Co (cobalt) [P63/mmc, no. 194], cleavage on the (10-11) plane, interlayer spacing 1.56 Å at the cleavage plane / PBEsol / maximum atomic moment m_max at a rigid cleavage opening of 1.05 Å: 1.83 Bohr magnetons / maximum atomic moment m_max at a rigid cleavage opening of 1.4 Å: 1.84 Bohr magnetons / maximum atomic moment m_max at a rigid cleavage opening of 1.9 Å: 1.84 Bohr magnetons / maximum atomic moment m_max at a rigid cleavage opening of 2.6 Å: 1.83 Bohr magnetons / maximum atomic moment m_max at a rigid cleavage opening of 3.6 Å: 1.83 Bohr magnetons / largest local moment μ_max in the unrelaxed, widely separated halves: 1.82 Bohr magnetons
Nb3Al (triniobium aluminide) [Pm-3n, no. 223], free-standing 0.72 nm thick (100) film, 5-atomic-layer film, mixed Al–Nb termination at each surface / PBEsol on rescaled r²SCAN geometries (remark: functionals differ widely on its moments) / largest local magnetic moment on any atom: 0.00 Bohr magnetons
Al3Hf [I4/mmm, no. 139], free-standing 0.77 nm diameter [001] nanowire, D0_22, 24-atom repeat unit (Al18Hf6) / PBEsol on rescaled r²SCAN geometries (remark: partly reconstructed from the ideal cut; functionals differ widely on its moments; its moments gain little, and may vanish with more k-points) / largest local magnetic moment on any atom: 0.00 Bohr magnetons
Al3Zr (zirconium trialuminide) [I4/mmm, no. 139], free-standing 0.47 nm diameter [100] nanowire, D0₂₃ structure, repeat unit Al3Zr (4 atoms) / PBEsol on rescaled r²SCAN geometries (remark: functionals differ widely on its moments) / largest local magnetic moment on any atom: 0.00 Bohr magnetons
Ni (nickel) [Fm-3m, no. 225], free-standing 0.48 nm diameter [100] nanowire, 6 atoms per unit cell / RPBE on rescaled PBEsol geometries / largest local magnetic moment on any atom: 0.82 Bohr magnetons / lowest site magnetic moment (largest moment taken as positive): 0.80 Bohr magnetons / net total of the atom-resolved magnetic moments (6-atom cell): 4.88 Bohr magnetons
TaN (tantalum mononitride) [Fm-3m, no. 225], free-standing 0.78 nm thick (110) film, 5-atomic-layer-thick film / RPBE on rescaled r²SCAN geometries / largest local magnetic moment on any atom: 0.18 Bohr magnetons / lowest site magnetic moment (largest moment taken as positive): -0.01 Bohr magnetons / net total of the atom-resolved magnetic moments (10-atom cell): 0.37 Bohr magnetons
NbP [I41md], free-standing 0.66 nm thick (112) film, 6 atomic layers, unlike faces with the top one Nb-terminated, with 3.4 F atoms/nm² adsorbed in an ordered layer on the top face / RPBE on rescaled r²SCAN geometries (remark: functionals differ widely on its moments) / largest local magnetic moment on any atom: 0.16 Bohr magnetons / lowest site magnetic moment (largest moment taken as positive): -0.01 Bohr magnetons / net total of the atom-resolved magnetic moments (13-atom cell): 0.21 Bohr magnetons
Mo (molybdenum) [Im-3m, no. 229], cleavage through a sheet of Te on Mo sites in the (100) plane, Γ_Te = 2.52 nm⁻² (1 per 4 primitive 2D cells), cell charge q = 0, cleaved between atomic planes spaced by 1.58 Å / r2SCAN (remark: r2SCAN probably overstates the clean faces' magnetism) / maximum atomic moment m_max at a rigid cleavage opening of 2.2 Å: 0.57 Bohr magnetons / largest local moment μ_max in the unrelaxed, widely separated halves: 0.58 Bohr magnetons
AlN [P63mc], cleavage through a sheet of C on Al sites in the (10-10) plane, wurtzite structure, 1.62 C per nm² or 1 per 4 primitive cells of the plane, neutral cell, cut between atomic planes 1.79 Å apart, with Al and N outermost on both sides / r2SCAN / maximum atomic moment m_max at a rigid cleavage opening of 0.25 Å: 0.52 Bohr magnetons / maximum atomic moment m_max at a rigid cleavage opening of 0.41 Å: 0.54 Bohr magnetons / maximum atomic moment m_max at a rigid cleavage opening of 0.45 Å: 0.54 Bohr magnetons / maximum atomic moment m_max at a rigid cleavage opening of 0.65 Å: 0.45 Bohr magnetons / maximum atomic moment m_max at a rigid cleavage opening of 0.9 Å: 0.40 Bohr magnetons / maximum atomic moment m_max at a rigid cleavage opening of 1.4 Å: 0.40 Bohr magnetons
NbAs (niobium arsenide) [I41md, no. 109], free-standing 0.68 nm thick (112) film, asymmetric slab of 6 atomic layers, ordered O adlayer (3.2 atoms/nm²) on the Nb-terminated top surface / RPBE on rescaled r²SCAN geometries (remark: functionals differ widely on its moments; another spin state competes) / largest local magnetic moment on any atom: 0.17 Bohr magnetons / lowest site magnetic moment (largest moment taken as positive): -0.01 Bohr magnetons / net total of the atom-resolved magnetic moments (13-atom cell): 0.34 Bohr magnetons
Al3Ir [P63/mmc, no. 194], free-standing 0.77 nm thick (0001) film, 6 atomic layers, Al termination on both faces, as-cut d12 = 1.32 Å to the mixed Al/Ir subsurface layer / RPBE on rescaled r²SCAN geometries / largest local magnetic moment on any atom: 0.10 Bohr magnetons / lowest site magnetic moment (largest moment taken as positive): -0.10 Bohr magnetons / net total of the atom-resolved magnetic moments (8-atom cell): 0.00 Bohr magnetons
Mo2C (dimolybdenum carbide) [Pbcn, no. 60], cleavage on the (010) plane, ζ-Fe2N type, a < c < b, cleaved between planes 1.54 Å apart, mixed Mo/C termination on both faces / r2SCAN (remark: r2SCAN probably overstates the clean faces' magnetism) / maximum atomic moment m_max at a rigid cleavage opening of 1.9 Å: 0.22 Bohr magnetons / maximum atomic moment m_max at a rigid cleavage opening of 2.6 Å: 0.34 Bohr magnetons / maximum atomic moment m_max at a rigid cleavage opening of 3.6 Å: 0.40 Bohr magnetons / largest local moment μ_max in the unrelaxed, widely separated halves: 0.48 Bohr magnetons
Os2Al3 [I4/mmm, no. 139], free-standing 0.77 nm diameter [110] nanowire, 15 atoms per unit cell, composition Al9Os6 / RPBE on rescaled r²SCAN geometries / largest local magnetic moment on any atom: 0.26 Bohr magnetons / lowest site magnetic moment (largest moment taken as positive): 0.00 Bohr magnetons / net total of the atom-resolved magnetic moments (15-atom cell): 1.08 Bohr magnetons
Nb (niobium metal) [Im-3m, no. 229], free-standing 0.46 nm diameter [100] nanowire, 3 atoms per unit cell / r2SCAN (remark: magnetic here, unlike the bulk, perhaps spuriously; functionals differ widely on its moments; another spin state competes) / largest local magnetic moment on any atom: 0.10 Bohr magnetons / lowest site magnetic moment (largest moment taken as positive): -0.06 Bohr magnetons / net total of the atom-resolved magnetic moments (3-atom cell): 0.02 Bohr magnetons
Ta2Si (ditantalum silicide) [I4/mcm, no. 140], free-standing 0.64 nm diameter [001] nanowire, 10 atoms per unit cell, composition Ta6Si4 / PBEsol on rescaled r²SCAN geometries (remark: functionals differ widely on its moments) / largest local magnetic moment on any atom: 0.05 Bohr magnetons / lowest site magnetic moment (largest moment taken as positive): -0.05 Bohr magnetons / net total of the atom-resolved magnetic moments (10-atom cell): 0.00 Bohr magnetons
AlSb [F-43m], cleavage on the (111) plane, cut between atomic planes 2.67 Å apart, with Al outermost on one side and Sb on the other / r2SCAN (remark: may depend on the slab's thickness) / largest local moment μ_max in the unrelaxed, widely separated halves: 0.25 Bohr magnetons
CoSi2 (cobalt disilicide) [Fm-3m, no. 225], cleavage through a sheet of O on Si sites in the (111) plane, C1 fluorite type, O density 2.05 nm⁻² (1/4 planar primitive cells), cell kept neutral, split between atomic planes 1.53 Å apart, Si as the outermost layer on each side / r2SCAN (remark: r2SCAN probably overstates the clean faces' magnetism) / largest local moment μ_max in the unrelaxed, widely separated halves: 0.33 Bohr magnetons
C (carbon) [Fd-3m, no. 227], cleavage on the (310) plane, cleaved through an atomic plane, its atoms divided between the two surfaces / r2SCAN (remark: this cut was chosen for its relaxed work, and a flat one may break fewer bonds) / maximum atomic moment m_max at a rigid cleavage opening of 0.8 Å: 0.34 Bohr magnetons / maximum atomic moment m_max at a rigid cleavage opening of 1.4 Å: 0.34 Bohr magnetons / maximum atomic moment m_max at a rigid cleavage opening of 1.9 Å: 0.71 Bohr magnetons / maximum atomic moment m_max at a rigid cleavage opening of 2.6 Å: 0.72 Bohr magnetons / maximum atomic moment m_max at a rigid cleavage opening of 3.6 Å: 0.72 Bohr magnetons / largest local moment μ_max in the unrelaxed, widely separated halves: 0.69 Bohr magnetons
Cu [Fm-3m], cleavage through a sheet of Mo on Cu sites in the (100) plane, 3.92 Mo per nm² or 1 per 4 primitive cells of the plane, neutral cell, cut between atomic planes 1.79 Å apart / r2SCAN / maximum atomic moment m_max at a rigid cleavage opening of 0.45 Å: 1.03 Bohr magnetons / maximum atomic moment m_max at a rigid cleavage opening of 0.59 Å: 1.17 Bohr magnetons / maximum atomic moment m_max at a rigid cleavage opening of 0.65 Å: 1.23 Bohr magnetons / maximum atomic moment m_max at a rigid cleavage opening of 0.9 Å: 1.46 Bohr magnetons / maximum atomic moment m_max at a rigid cleavage opening of 1.4 Å: 1.78 Bohr magnetons / maximum atomic moment m_max at a rigid cleavage opening of 2.2 Å: 1.93 Bohr magnetons
HfSi2 (hafnium disilicide) [Cmcm, no. 63], cleavage on the (100) plane, C49, c < a < b, split within one atomic plane, 1 Hf plus 1 Si per cell outermost on one side and 1 Hf plus 3 Si on the other / r2SCAN (remark: r2SCAN probably overstates the clean faces' magnetism; this cut was chosen for its relaxed work, and a flat one may break fewer bonds) / maximum atomic moment m_max at a rigid cleavage opening of 1.9 Å: 0.13 Bohr magnetons / maximum atomic moment m_max at a rigid cleavage opening of 2.6 Å: 0.25 Bohr magnetons / maximum atomic moment m_max at a rigid cleavage opening of 3.6 Å: 0.24 Bohr magnetons / largest local moment μ_max in the unrelaxed, widely separated halves: 0.31 Bohr magnetons